Calculated properties

Formula & Space group & System & Method & Remark & Result \\
\hline
gaseous AlCl3(py) & - & name: trichloro(pyridine)aluminium & ωB97M-V without VV10//ωB97X-D3(BJ) & - & permanent dipole moment 8.90 D \\
W & Im-3m & Al migration by the vacancy mechanism, path: the lowest for long-range travel, on W's site, paired with a vacancy of W & RPBE & the same calculation in PBEsol missed its lab check & ΔV$_m$ (> 0 if the migration barrier rises under compression) 1.0 Å³; rate of change of the diffusion barrier with equibiaxial tensile strain in the (110) plane, lowest value over orientations -77 meV/%; maximum ∂E$_m$/∂ε$_{biax}$ over orientations, (110) plane, tensile strain positive 45 meV/%; minimum strain derivative of the migration barrier over orientations, uniaxial stress along [100] (tensile strain positive) -12 meV/%; max. dE_m/dε over orientations (uniaxial stress ∥ [100], tensile ε > 0) 0 meV/% \\
AlN(0001) slab in which three of every four top aluminum atoms carry NH$_2$ and the fourth carries NH$_3$ & - & tricarbonyl(trimethylenemethane)ruthenium adsorbed, 1.00 nm² cell, gas at 10 Pa & transition-state theory on ωB97M-V//r2SCAN+rVV10 & not checked against measurements; the polar slab has an unscreened field & base-10 logarithm of the equilibrium fractional coverage of the intact adsorbate at 250 °C, without reactions -8.5 \\
amorphous InGaZnO_x (In/Ga/Zn molar ratio 5/1/6) & - & O atom (bonded to 2 In and 2 Zn; 2.79 Å from the defect) at interstitial H (charge -1; as H on metal; nearest metals Zn at 1.9 Å, In at 2.0 Å, In at 2.2 Å, Zn at 3.2 Å and Ga at 3.3 Å) & r2SCAN & not checked against measurements; a learned potential made the glass; usually not the lowest form at this charge; without the cell's charged background, about 0.2 eV higher per unit of positive charge; with the core hole its sign may differ & O 1s XPS binding energy shift (initial-state approximation) referenced to the mean of all O sites in the defect-free film 0.02 eV; O 1s BE shift (initial state only, same atom, defective minus pristine) -0.17 eV \\